Formula, Case, Theory, Remark, Result
"amorphous Si2N2O with 1.7 NH2, 3.4 OH and 3.4 NH per nm²", "etch step (*N)(*O)2Si(OH) + H2O(g) → (*N)(*O)Si(OH)2 + *OH (H2O breaking the Si-O back bond), at the Si that starts bonded to O at 1.62, O at 1.63, O at 1.63 and N at 1.71 Å, whose 1.63 Å bond breaks, 1.18 nm² cell", r2SCAN+rVV10, "its edge-sharing tetrahedra may be unusually reactive; one patch of a glass that a learned potential made; one site of one small amorphous model; the surface is metastable, as it has a lower form", "calculated post-reaction thin-slab bandgap (products adsorbed, surface states included) 4.18 eV"
dimerized Si(100)-(2×1) with one terminal Si-Cl bond per dimer atom, "etch step (*Si)2(*SiCl)CCl + Cl2(g) → (*Si)2CCl2 + *SiCl2 (Cl2 breaking the C-Si dimer bond; C in place of the reacting Si atom), computational cell spanning 1.18 nm² in the surface plane", HSE06-D3(BJ)//r2SCAN+rVV10, "its k-points omit Γ, so the gap may be too wide", "calculated pre-reaction bandgap of the thin slab with surface states 1.91 eV; HOMO level of the slab before the etch step (E_vac = 0) -6.53 eV; position of the slab's lowest empty level prior to reaction, with the vacuum level set to zero -4.62 eV; calculated thin-slab E_gap incl. surface states after reaction and desorption of any volatile product 1.97 eV; E_HOMO − E_vac of the slab (after the step, any gaseous product desorbed) -6.53 eV; lowest unoccupied orbital energy ε_LUMO of the slab relative to E_vac (post-step, any volatile product removed) -4.56 eV"
dimerized Ge(100)-(2×1) with one terminal Ge-H bond per dimer atom, "etch step (*Ge)2(*GeH)GeH + HBr(g) → (*Ge)(*GeH)GeHBr + *GeH (HBr breaking the Ge-Ge back bond), computational cell spanning 1.28 nm² in the surface plane", HSE06-D3(BJ)//r2SCAN+rVV10, "its k-points omit Γ, so the gap may be too wide", "calculated pre-reaction bandgap of the thin slab with surface states 1.75 eV; HOMO level of the slab before the etch step (E_vac = 0) -5.11 eV; position of the slab's lowest empty level prior to reaction, with the vacuum level set to zero -3.36 eV; calculated thin-slab E_gap incl. surface states after reaction and desorption of any volatile product 1.79 eV; E_HOMO − E_vac of the slab (after the step, any gaseous product desorbed) -5.44 eV; lowest unoccupied orbital energy ε_LUMO of the slab relative to E_vac (post-step, any volatile product removed) -3.65 eV"
α-quartz SiO₂(10-10) with a vicinal silanol density of 7.6 nm⁻², "etch step (*O)3SiF + HCl(g) → (*O)2SiClF + *OH (HCl breaking the Si-O back bond), computational cell spanning 1.31 nm² in the surface plane", HSE06-D3(BJ)//r2SCAN+rVV10, -, "calculated pre-reaction bandgap of the thin slab with surface states 7.42 eV; HOMO level of the slab before the etch step (E_vac = 0) -9.28 eV; position of the slab's lowest empty level prior to reaction, with the vacuum level set to zero -1.86 eV; calculated thin-slab bandgap (transition state, surface states included) 6.60 eV; calculated post-reaction thin-slab bandgap (products adsorbed, surface states included) 7.26 eV"
β-Si₃N₄(0001) with NH₂ at 6.0 × 10¹⁴ cm⁻² and NH at 6.0 × 10¹⁴ cm⁻², "reaction N-H* + AlMe2Cl → N-AlMe2* + HCl (first ligand exchange), calculated in a cell of 1.50 square nanometers", HSE06-D3(BJ)//r2SCAN+rVV10, -, "calculated pre-reaction bandgap of the thin slab with surface states included 4.14 eV; E_HOMO (slab, vs. vacuum, before reaction) -4.86 eV; slab ε_LUMO referenced to the vacuum level (before reaction) -0.72 eV; calculated energy gap of the reacted thin slab including surface states once any gaseous product has left 4.42 eV; E_HOMO − E_vac of the slab after the reaction step with any gaseous product removed -5.44 eV; lowest unoccupied eigenvalue of the final-state slab (E_vac = 0, any gas-phase product removed) -1.02 eV"
F/Si₀.₅Ge₀.₅(100)-(2×1) at a coverage of one F on each dimer atom, "etch step (*Si)SiF3 + *Ge-F → *Si-*Ge + SiF4(g), where the two that stay were already bonded before the step (SiF4 leaving, with a neighbour's F; once the site has reacted with 2 F2), before its 2.33 Å bond breaks, the reacting Si has bonded neighbors F at 1.56, 1.58, 1.60 Å and Si at 2.33 Å, simulation cell area 1.22 nm²", r2SCAN+rVV10, "its k-points omit Γ, so the gap may be too wide; one random arrangement of the alloy", "calculated pre-reaction bandgap of the thin slab with surface states 1.64 eV; calculated thin-slab bandgap (transition state, surface states included) 1.59 eV"
(0001) face of 4H-SiC with one hydrogen atom bonded to every surface silicon atom, "etch step (*C)3Si• + C2F6(g) → (*C)3SiF + CF3(CF2)(g) (the dangling bond taking F from C2F6), computational cell spanning 0.98 nm² in the surface plane", HSE06-D3(BJ)//r2SCAN+rVV10, on the hexagonally stacked one of this polytype's two terraces, "calculated pre-reaction bandgap of the thin slab with surface states 2.21 eV; HOMO level of the slab before the etch step (E_vac = 0) -5.63 eV; position of the slab's lowest empty level prior to reaction, with the vacuum level set to zero -3.42 eV; calculated thin-slab bandgap (transition state, surface states included) 1.22 eV; calculated thin-slab E_gap incl. surface states after reaction and desorption of any volatile product 3.42 eV; E_HOMO − E_vac of the slab (after the step, any gaseous product desorbed) -6.71 eV"
"GaN(10-10), with one F on each top Ga and one H on each top N", "etch step *GaF + HCl(g) → *GaF-Cl + H (on 1 N) (HCl splitting its H-Cl bond), 0.99 nm² cell", HSE06-D3(BJ)//r2SCAN+rVV10, -, "calculated pre-reaction bandgap of the thin slab with surface states 3.85 eV; HOMO level of the slab before the etch step (E_vac = 0) -8.71 eV; position of the slab's lowest empty level prior to reaction, with the vacuum level set to zero -4.86 eV; calculated thin-slab bandgap (transition state, surface states included) 3.85 eV; calculated post-reaction thin-slab bandgap (products adsorbed, surface states included) 3.84 eV"
diamond(100)-(2×1) with each dimer atom capped by one F, "etch step (*C)2(*CF)CF + HF(g) → (*C)2CF2 + *CHF (HF breaking the C-C dimer bond), computational cell spanning 1.01 nm² in the surface plane", HSE06-D3(BJ)//r2SCAN+rVV10, "its k-points omit Γ, so the gap may be too wide", "calculated pre-reaction bandgap of the thin slab with surface states 4.50 eV; HOMO level of the slab before the etch step (E_vac = 0) -9.37 eV; position of the slab's lowest empty level prior to reaction, with the vacuum level set to zero -4.86 eV; calculated thin-slab bandgap (transition state, surface states included) 4.10 eV; calculated post-reaction thin-slab bandgap (products adsorbed, surface states included) 4.50 eV"
hydroxylated In₂O₃(111) (bixbyite) carrying 3.4 bridging OH groups per nm², "etch step *In + *OH + HF(g) + NH3(g) → *In-F + H2O(g) + NH3(g) (HF turning OH into H2O, with NH3 as the proton's relay), computational cell spanning 1.78 nm² in the surface plane", HSE06-D3(BJ)//r2SCAN+rVV10, -, "calculated pre-reaction bandgap of the thin slab with surface states 2.70 eV; HOMO level of the slab before the etch step (E_vac = 0) -6.47 eV; position of the slab's lowest empty level prior to reaction, with the vacuum level set to zero -3.77 eV; calculated thin-slab E_gap incl. surface states after reaction and desorption of any volatile product 2.66 eV; E_HOMO − E_vac of the slab (after the step, any gaseous product desorbed) -6.56 eV; lowest unoccupied orbital energy ε_LUMO of the slab relative to E_vac (post-step, any volatile product removed) -3.90 eV"
"hydroxylated HfO₂(-111) of the monoclinic phase, with 2.3 terminal and 2.3 bridging OH groups per nm²", "reaction O-H* + AsCl3 → O-AsCl2* + HCl (first ligand exchange), calculated in a cell of 1.31 square nanometers", r2SCAN+rVV10, the reference surface relaxed to a lower form; the surface rearranged as it relaxed, calculated pre-reaction bandgap of the thin slab with surface states included 4.80 eV; calculated electronic gap of the thin slab model with its surface states in the TS structure 4.37 eV; calculated energy gap of the reacted thin slab including surface states once any gaseous product has left 4.24 eV
"surface-chlorinated α-Al₂O₃(0001) with terminal Cl and bridging OH coverages of 5.1 and 5.1 nm⁻², respectively", "etch step *AlCl + HF(g) → *AlCl-F + H (on 1 O) (HF splitting its H-F bond), computational cell spanning 1.37 nm² in the surface plane", HSE06-D3(BJ)//r2SCAN+rVV10, -, "calculated pre-reaction bandgap of the thin slab with surface states 6.88 eV; HOMO level of the slab before the etch step (E_vac = 0) -9.46 eV; position of the slab's lowest empty level prior to reaction, with the vacuum level set to zero -2.58 eV; calculated post-reaction thin-slab bandgap (products adsorbed, surface states included) 6.42 eV"